Simulation summary

- InAlN2 [#8], (001) plane strained biaxially by +1.6%: revTPSS direction-averaged hole mass m_h (harmonic mean) 0.428 m₀
- Mg2Zn3Se5 [#160]: PBEsol direction-averaged hole mass m_h (harmonic mean) 0.337 m₀